Crystal; Symmetry; System; Theory; Work function [eV]; lab value
BaAg2(10-12) surface; P6/mmm; -; r²SCAN; 2.67; -
Heusler ScPt2Sn(111) surface; -; -; r²SCAN; 4.65; -
MnGaAl2(110) surface; I4/mmm; -; r²SCAN; 4.10; -
Hf2Se(0001) surface; P63/mmc; -; r²SCAN; 4.91; -
La2Rh3Ga; R-3m; (10-14) surface; r²SCAN; 3.03; -
HoPd5Si; P4/mmm; (101) surface; r²SCAN; 4.31; -
HfIrGe(100) surface; Pnma; -; GGA-PBEsol; 3.37; -
BaRu4Sn6; I-42m; (001) surface; RPBE; 4.08; -
YB12(110) surface; Fm-3m; -; r2SCAN+rVV10; 3.63; YB12 (Fm-3m): work function 4.6 eV
HoPdSn(210) surface; Pnma; -; r²SCAN; 3.66; -
Li2BaAu3; P6/mmm; (21-31) surface; r2SCAN+rVV10; 2.88; -
Mn4Co5Ga(10-14) surface; R-3m; -; r²SCAN; 4.07; -
Ti2MoC2(010) surface; C2/m; -; r²SCAN; 3.94; -
Al12Si; Im-3; (310) surface; r²SCAN; 4.18; -
YFeB2(011) surface; Pnma; -; r²SCAN; 2.24; -
RhAu8(110) surface; I4/mmm; -; r2SCAN+rVV10; 5.22; -